DFT results

formula; system; functional; remark; result
bare silicon (111) in the adatom and rest-atom (2×2) reconstruction; "surface Si atom (bonded to 3 Si, and to C of the adsorbate; 1.1 Å below the adsorbate-free surface's top heavy atom) beside intact adsorbed acetic acid, coverage = 0.65/nm2"; r2SCAN on r2SCAN+rVV10 geometries; "the real surface's full reconstruction is left out; at best metastable, as a reacted form is lower; a bond of the surface opens"; "ground-state Bader charge of Si 0.66 e; q_Bader(Si) with the core hole (hole charge included) -0.87 e"
hydroxylated α-Al₂O₃(0001) (15.3 bridging OH/nm²); "Si atom (in a molecule with no bond to the surface; bonded to N and 3 C) of intact adsorbed SiMe3(NEt2), coverage = 0.73/nm2"; r2SCAN on r2SCAN+rVV10 geometries; -; "ground-state Bader charge of Si 2.86 e; q_Bader(Si) with the core hole (hole charge included) 2.09 e; change in adsorbate Bader electron population from the ground state to the core-hole state (overestimates electron transfer) 0.06"